- electron ionization of gaseous TeO₂(OH) with neutral loss of TeO₂ to leave OH⁺ and 2 free electrons: ωB97M-V//ωB97X-D3(BJ) (remark: not checked against measurements) reaction threshold energy from thermochemistry at 0 K 14.64 eV
- gaseous CClI, name: chloroiodomethylene: r2SCAN-D4//ωB97X-D3(BJ) singlet-to-triplet electronic energy change 0.32 eV
- 3R-MoS2 (space group R3m), interstitial Al, with the pure elements as reservoirs: DFT-HSE06 (remark: a lower state may be missing; not checked against measurements) formation energy with the Fermi level at midgap 1.50 eV, stable charge state q at midgap EF 1 e, E_form at the VBM (q = +3) 0.14 eV, E_form at the VBM (q = +2) 0.32 eV, E_form at the VBM (q = +1) 0.83 eV
- wurtzite beryllia, magnesium interstitial defect: DFT-r2SCAN closest magnesium–oxygen distance, charge state +2 1.86 Å
- IGZO (space group No. 10), nitrogen interstitial defect, Ga and Zn ordered in rows, charge +2, spin 1/2, about Cs symmetry, nucleus: Ga with 5 O at 1.83 to 2.09 Å, 2.47 Å from the atom with the most spin: DFT-HSE06 (remark: the isotropic part lacks core polarization) ⁶⁹Ga principal hyperfine coupling constant (smallest in magnitude) -18.2 MHz, intermediate-magnitude principal value of the ⁶⁹Ga hyperfine tensor -18.9 MHz, principal value of A(⁶⁹Ga) with the greatest magnitude -20.4 MHz
- MeCHO adsorbed on bare Mo(110), coverage 0.89 per nm², intact: r2SCAN+rVV10 net QTAIM charge of the adsorbate -1.02 e, Δφ upon adsorption -0.36 eV
- Si(100)-(2×1):H with one H per dimer atom, reaction Ru(tmm)(CO)3 → Ru(tmm)(CO)2* + CO (Ru(tmm)(CO)3 = tricarbonyl(trimethylenemethane)ruthenium) at a full inhibitor layer of butylphosphonic acid (bound by BuPO3H2 + H* → PC4H10O3* + H2; 5.1 per nm²), 1.18 nm² cell, gas at 10 Pa: transition-state theory on rev-vdW-DF2//r2SCAN+rVV10 (remark: not checked against measurements; a surface atom is drawn up, over an unknown barrier; from a constrained structure, not a true saddle; its electronic state is in doubt; other bonds change too; the final products' energy is unknown; with estimated vibrations) log10 of the net rate per site in s⁻¹ at 150 °C, ignoring competing reactions -57.8, log10 of the net rate per site in s⁻¹ at 250 °C, ignoring competing reactions -46.6, log10 of the net rate per site in s⁻¹ at 350 °C, ignoring competing reactions -39.0
- gas-phase electron-impact dissociative ionization OsOF + e⁻ → O⁺ + OsF + 2e⁻: CCSD(T)//ωB97X-D3(BJ) (remark: not checked against measurements; some of this molecule's thresholds have a large triples correction; includes a large, rough spin-orbit shift) reaction threshold energy from thermochemistry at 0 K 19.56 eV
- (101)-oriented α-cristobalite SiO₂ with a single-silanol surface concentration of 4.9 × 10¹⁴ cm⁻², surface O atom (bonded to Si, and to Ge of the adsorbate; 0.1 Å below the adsorbate-free surface's top heavy atom) beside the adsorbed product of the step Ge-O-H* + Hf(NMe2)4 → Ge-O-Hf(NMe2)3* + HNMe2 (earlier: GeCl4 binds at O-H and loses Cl as HCl, then H2O replaces the grafted group's Cl with OH, releasing HCl (three times)), coverage 0.61 per nm²: r2SCAN ΔSCF on r2SCAN+rVV10 geometries (remark: its lab check passed, but had no case like this; the product may have lower forms) O 1s core-electron binding energy (CEBE) from the adsorbate-free substrate's vacuum level on a scale anchored to one measured line 537.35 eV, EB(O 1s) − EB(substrate O 1s) -0.62 eV, O 1s initial-state shift vs. the substrate line -0.27 eV, relaxation contribution to the O 1s chemical shift with respect to the substrate peak -0.35 eV
- Ir₃Ge₇ (space group No. 229), r2SCAN structure: LAK + Boltzmann transport with a constant mean free path (remark: not checked against measurements; its Fermi surface is small, so slight doping could change this greatly) transverse ordinary magnetoresistance Δρ/ρ0 (three-axis mean, B × mean free path = 100 T·nm) 4.4 %, transverse ordinary magnetoresistance Δρ/ρ0 (three-axis mean, B × mean free path = 1000 T·nm) 260 %, longitudinal orbital MR (three-axis average, field × mean free path = 100 T nm) 0.51 %, longitudinal orbital MR (three-axis average, field × mean free path = 1000 T nm) 2.6 %
- non-crystalline In–Ga–Zn oxide with [In]:[Ga]:[Zn] = 2:1:2, O atom (bonded to 3 In and 1 Zn; 3.12 Å from the defect) at interstitial H (charge -1; as a hydroxyl; nearest metals In at 2.6 Å, In at 2.6 Å, Zn at 2.7 Å, Zn at 2.8 Å and Zn at 3.0 Å): DFT-r2SCAN (remark: such values missed their lab check; a learned potential made the glass; it may ionize in a larger cell; metals trap two of the electrons, and in HSE06 such forms are almost never as stable as charge +1; includes a lasting rearrangement of the glass) oxygen-17 quadrupolar coupling C_Q 3.25 MHz, quadrupole asymmetry parameter η 0.31
- loss of hydrogen to the surface, cyclo[CH₂CH₂CH₂CH₂CH]* → cyclo[CH₂CH₂CH₂CHCH]* + H*, on Si-terminated C54-TiSi₂(111): optB88-vdW//rev-vdW-DF2 (remark: not checked against measurements) reaction energy for separately adsorbed reactants and products 0.41 eV